When As3Cd2NSn2 [C2] is calculated with SOGGA, the G_VRH is 24.15 GPa, the VRH-averaged elastic modulus E is 64.67 GPa, the isotropic Poisson ratio (VRH) is 0.339, the aggregate compressional wave velocity VP is 4.037 km s⁻¹, the polycrystalline transverse sound velocity is 1.991 km s⁻¹ and the Debye temperature derived from elastic moduli is 231.1 K.
When TiMnRhSi [F-43m] is calculated with DFT (LDA) (remark: doubtful: the gap is so narrow that the bands may be inverted), the harmonic mean of the directional hole effective masses is 0.299 m_e.
When HfMg2O6Ti [R3] (uniaxial strain ε = -1.5% along [0001]) is calculated with DFT-r2SCAN, the lattice parameter a is 5.184 Å, the length of lattice vector c is 13.75 Å, the theoretical density is 5.776 g/cc, the average nearest-neighbor distance ⟨dNN⟩ is 1.964 Å, the d_min(Hf–first shell) is 1.998 Å and the longest Hf–neighbour distance in the first coordination sphere is 2.184 Å.
When K2NiF4-type Ba2O4Sn is calculated with DFT-PBEsol, the highest zone-center phonon frequency of the computed cell is 699.2 1/cm.